Formula  Space group  Case  measured  Theory  Remark  Result
alpha-BeH2  Ibam  -  -  r²SCAN shifted to the HSE06 gap  -  E$_{onset}$ (direct absorption, α = 1/μm) 6.99 eV; calculated offset of the absorption onset above the band gap 0.27 eV; E$_{onset}$ (direct absorption, α = 10/μm) 7.66 eV; absorption coefficient at 589 nm from direct transitions 0.00 per μm; theoretical maximum power conversion efficiency of a 0.5 μm thick solar cell from direct absorption 0.0 %
F$_6$LiPdZn  P4$_2$nm  -  -  r2SCAN  -  calculated energy gap 0.61 eV
Al$_3$Sc$_2$Zn$_4$  Cmce  -  -  r2SCAN  -  average net Bader charge per Sc atom 1.47 e; average net Bader charge per Zn atom -1.20 e; average net Bader charge per Al atom 0.63 e
AgCuLa$_6$  I4/mmm  -  -  r2SCAN  -  plasma energy 3.19 eV; root mean square (RMS) electron velocity on the Fermi surface 3.68 ×10⁵ m/s; ρ$_0$ × λ 19.2 ×10⁻¹⁶ Ω m²; minimum plasma frequency 1.14 eV; highest plasma frequency ω$_p$ in any direction 3.83 eV; resistivity–mean free path product along the best axis 13.6 ×10⁻¹⁶ Ω m²
MgMoSn4  I4/mcm  -  -  r2SCAN  -  electric field gradient V$_{zz}$ at Mg -2.81 ×10²¹ V/m²; Mg quadrupolar asymmetry parameter η$_Q$ 0.00; magnitude of e²qQ/h at the Mg site 13.5 MHz; frequency of the uppermost Mg NQR line 4.06 MHz; electric field gradient V$_{zz}$ at Mo 5.17 ×10²¹ V/m²; Mo quadrupolar asymmetry parameter η$_Q$ 0.00
V2O5  Pbam  -  V2O5 (Pmmn): bulk modulus = 50 GPa  r2SCAN  -  dE_g/dP 14.5 meV/GPa; calculated slope of E$_g$ versus the natural logarithm of volume -0.39 eV; B 26.8 GPa
hexagonal TbAg₃(CN)₆·3H₂O  P6₃/mcm  -  -  r²SCAN+rVV10  -  Bader volume averaged over Ag sites 21.8 Å³; Bader volume averaged over Tb sites 13.3 Å³; Bader volume averaged over C sites 12.3 Å³; Bader volume averaged over O sites 16.5 Å³; Bader volume averaged over N sites 18.1 Å³; Bader volume averaged over H sites 2.0 Å³
Al$_5$Mn$_2$Sc  I4/mmm  -  -  r2SCAN  metallic, and in good metals electrons carry most of the heat  electronic thermal conductivity at 300 K from the Wiedemann–Franz law (PBEsol) 33 W/(m K); K/μ 1.03; speed of longitudinal sound waves 7.10 km/s; transverse sound velocity 4.62 km/s; Debye-averaged speed of sound 5.06 km/s; T$_D$ 605 K; glass limit of κ$_{lat}$ 1.5 W/(m K)
Ba$_3$Ga$_2$Sb$_4$  C2/m  -  -  HSE06  -  calculated SOC-corrected band gap 0.00 eV
FeLaNi$_2$  R$\bar{3}$m  -  -  r2SCAN  -  d$_{NN}$(Fe–Ni) 2.40 angstrom; d$_{NN}$(La–Ni) 2.85 angstrom
Se$_6$SrY$_5$  C2/m  -  -  r²SCAN+rVV10  -  Sr 4d partial density of states at the Fermi level per eV per Sr atom 0.32; Y 4d partial density of states at the Fermi level per eV per Y atom 0.82; Se 4p partial density of states at the Fermi level per eV per Se atom 0.070
Nb$_2$SnZr  Cmcm  -  -  r2SCAN  -  Bader volume averaged over Zr sites 17.2 Å³; Bader volume averaged over Nb sites 18.5 Å³; Bader volume averaged over Sn sites 28.0 Å³
AuP$_2$Pd$_5$  Immm  -  -  r2SCAN  -  electric field gradient V$_{zz}$ at P 4.01 ×10²¹ V/m²; P quadrupolar asymmetry parameter η$_Q$ 0.90
alpha-pearl ash  -  -  -  r2SCAN  -  energy separation between the two highest valence bands 0.00 eV
Ga$_{11}$Ti$_4$Zn  P4mm  -  -  r2SCAN  -  average net Bader charge per Ti atom 1.19 e; average net Bader charge per Zn atom -0.28 e; average net Bader charge per Ga atom -0.41 e
IrRu$_2$  Cm  -  -  r2SCAN  -  interband contribution to ε$_2$ at 0.5 eV 74; interband contribution to ε$_2$ at 0.75 eV 53; interband contribution to ε$_2$ at 1 eV 45; interband contribution to ε$_2$ at 1.25 eV 38; interband contribution to ε$_2$ at 1.5 eV 43; interband contribution to ε$_2$ at 2 eV 48
Br$_4$Cs$_5$F  I4  -  -  r²SCAN+rVV10 shifted to the HSE06 gap  -  E$_{onset}$ (direct absorption, α = 1/μm) 5.54 eV; calculated offset of the absorption onset above the band gap 0.04 eV; E$_{onset}$ (direct absorption, α = 10/μm) 6.19 eV; absorption coefficient at 589 nm from direct transitions 0.00 per μm; theoretical maximum power conversion efficiency of a 0.5 μm thick solar cell from direct absorption 0.0 %
Cu$_3$NiSe$_4$  I$\bar{4}$2m  -  -  r2SCAN  -  logarithmic volume derivative of the magnetic moment 3.06; B 75.3 GPa
Cr$_2$PtRh$_8$  C2/m  -  -  r2SCAN  -  plasma energy 3.69 eV; root mean square (RMS) electron velocity on the Fermi surface 2.68 ×10⁵ m/s; ρ$_0$ × λ 10.6 ×10⁻¹⁶ Ω m²; minimum plasma frequency 3.42 eV; highest plasma frequency ω$_p$ in any direction 4.02 eV; resistivity–mean free path product along the best axis 8.87 ×10⁻¹⁶ Ω m²
Ba$_2$InZn$_2$  C2/m  -  -  r2SCAN  -  distance between nearest zinc atoms 2.46 angstrom; d$_{NN}$(Zn–In) 2.81 angstrom; d$_{NN}$(Ba–Zn) 3.39 angstrom
Li$_2$Nb$_4$O$_{11}$  C2/c  -  -  r2SCAN  -  elastic stiffness C11 170 GPa; elastic stiffness C12 160 GPa; elastic stiffness C13 87.0 GPa; elastic stiffness C22 281 GPa; elastic stiffness C23 81.1 GPa; elastic stiffness C33 271 GPa
AsCa$_4$I$_5$  C2/m  -  -  r²SCAN+rVV10  -  average electron effective mass 0.58 m_e
InIrTb  P$\bar{6}$2m  193Ir Mössbauer resonance  -  r2SCAN  -  ⟨δ⟩ relative to Ir metal 1.08 mm/s
Cr$_6$RuSi  Pm$\bar{3}$  -  -  r2SCAN  -  interband contribution to ε$_2$ at 3 eV 26; interband contribution to ε$_2$ at 5 eV 11
Ca2In8Ga  P4/mmm  -  -  r2SCAN  -  DOS at the Fermi level 0.40 per eV per atom
AsN$_4$Ti$_6$  Cmcm  -  -  r2SCAN  -  number of electrons in occupied 3d states per Ti atom 2.7; occupied Ti 3d band center relative to the Fermi level -3.12 eV; number of electrons in occupied 4s states per As atom 1.5; occupied As 4s band center relative to the Fermi level -12.60 eV; number of electrons in occupied 4p states per As atom 3.8; occupied As 4p band center relative to the Fermi level -4.64 eV
Ag$_3$Pt$_5$  C2/m  -  -  r2SCAN  -  Pt 5d partial density of states at the Fermi level per eV per Pt atom 1.16; Ag 4d partial density of states at the Fermi level per eV per Ag atom 0.12
Ag$_2$AuS$_4$Si  I$\bar{4}$2m  -  -  r2SCAN  -  volume per atom 21.5 Å³ per atom
C13H9MnNO5  Imma  -  -  r²SCAN+rVV10  -  number of electrons in occupied 2p states per N atom 2.2; band center ε_2p − E$_{VBM}$ of occupied N states -8.11 eV; number of electrons in occupied 1s states per H atom 0.6; band center ε_1s − E$_{VBM}$ of occupied H states -7.42 eV; number of electrons in occupied 3d states per Mn atom 5.2; band center ε_3d − E$_{VBM}$ of occupied Mn states -1.80 eV
Au$_6$CuGa  I4/mmm  -  -  r2SCAN  -  shear modulus μ 21.5 GPa; Young's modulus E 61.6 GPa; Poisson ratio (ν) 0.43; volumetric mass density 16.6 g/cc; B 147 GPa; universal anisotropy factor A$_U$ 0.87
Al$_2$HfSc  Cmmm  -  -  r2SCAN  -  average net Bader charge per Sc atom 1.23 e; average net Bader charge per Hf atom 0.61 e; average net Bader charge per Al atom -0.92 e
AgCl$_3$CsRb  P2$_1$/m  -  -  r²SCAN+rVV10  -  electric field gradient V$_{zz}$ at Cs -4.29 ×10²¹ V/m²; Cs quadrupolar asymmetry parameter η$_Q$ 0.96; magnitude of e²qQ/h at the Cs site 0.356 MHz; frequency of the uppermost Cs NQR line 0.069 MHz; electric field gradient V$_{zz}$ at Rb -1.70 ×10²¹ V/m²; Rb quadrupolar asymmetry parameter η$_Q$ 0.22